First-principles data

We ran rev-vdW-DF2 on Co3WMo2V3Ti3 in Imm2 (remark: doubtful: it includes the strain energy of another functional's geometry) and found that its alloy formation enthalpy from the F-43m parent compounds TiVMoCo and TiVWCo is 0.135 meV/atom.